Cu3Sr2O5 (space group #71)
functional: r2SCAN+U
formation energy: -1.72 eV per atom

BaSe (space group #63)
functional: r2SCAN+rVV10
formation energy: -2.25 eV per atom
lab value: BaSe (Fm-3m): formation enthalpy -89 kcal/mol (298.15 K)

Bi3Sn2Ag (space group #44)
functional: r2SCAN+rVV10
formation energy: 0.18 eV per atom

VSr2O4F (space group #14)
functional: r2SCAN meta-GGA
formation energy: -3.33 eV per atom